crystal, symmetry, case, theory, remark, result
α-TeO2(100) surface, -, 12.1 Å film, DFT (r2SCAN), -, E_vac − E_CBM 2.6 eV
MnFeNiGa, "F-43m, no. 216", -, SevenNet-0 (machine-learned potential), -, average volume per atom 12 Å^3/atom
ZrAu2, -, "film with its surfaces parallel to the (100) planes, about 7 Å thick, with Cu for the outermost Au", DFT (PBEsol), -, net magnetization 0.1 μB/atom
WCoPt2, "I4/mmm, no. 139", "Zr_W center, 1 in 9", DFT (r2SCAN), -, electronic density of states near the Fermi level (within about 0.4 eV) 0.864 states/eV per atom; near-E_F spin polarization -36.61 %; net spin magnetization integrated over the cell 13.58 μ_B; largest local spin magnetic moment μ_spin 1.764 μ_B
RbLiSnF6(11-20) surface, "P312, no. 149", 8.1 Å film, DFT (PBEsol), -, surface energy per unit area 0.7 J/m²
MgTi3C, "Pm-3m, no. 221", "Pb_Mg center, 1 in 7", DFT (r2SCAN), -, electronic density of states near the Fermi level (within about 0.4 eV) 0.586 states/eV per atom
scheelite SrWO4, I41/a, "(101) surface, 9.8 Å film", DFT (r2SCAN), -, E_vac − E_CBM 0.9 eV
Ta3W4N7, "P-6m2, no. 187", "C_N center (site 4 of 4), 4.76% C", DFT (r2SCAN), -, a-axis lattice constant 2.897 Å; c 20.11 Å; average nearest-neighbor distance at the 6-coordinate dopant site 2.196 Å; relative change in volume per atom 0.116 %
CaAu, "Cmcm, no. 63", "V_Ca⁰ center, 24-atom cell, Au-rich", DFT (LDA), doubtful: it includes the strain energy of another functional's geometry, E_f 2.0 eV
MgHg2ZnS4, R3m, "(11-20) surface, 4.0 Å film", AM05, doubtful: it includes the strain energy of another functional's geometry, surface energy per unit area 0.3 J/m²
Sc4PdAg3, P4/mmm, -, r2SCAN+SOC, -, theoretical band gap 0.0 eV
LaScTiRuO6, R3, -, hybrid DFT (HSE06), doubtful: it includes the strain energy of another functional's geometry, ΔH_f -2.9 eV atom⁻¹
Ba2Ga7Sn, "P-4m2, no. 115", "V_Ba⁰ center, 30-atom cell", DFT (r2SCAN), doubtful, electronic density of states near the Fermi level (within about 0.4 eV) 0.307 states/eV per atom
MgHgZn2Se3S, "Cm, no. 8", -, hybrid DFT (HSE06), -, Se–neighbour distance averaged over the 4 closest atoms 2.541 Å; S–neighbour distance averaged over the 4 closest atoms 2.460 Å
Sc4IrPt2Zn, "R-3m, no. 166", "La_Sc center (8-fold site), 1 in 16", DFT (LDA), -, electronic density of states near the Fermi level (within about 0.4 eV) 0.644 states/eV per atom
Cd5Hg2S6Se, "Imm2, no. 44", "S_Hg⁰ center (next to 4 S), 28-atom cell, from the pure elements", hybrid DFT (HSE06), doubtful: it includes the strain energy of another functional's geometry, E_f 2.0 eV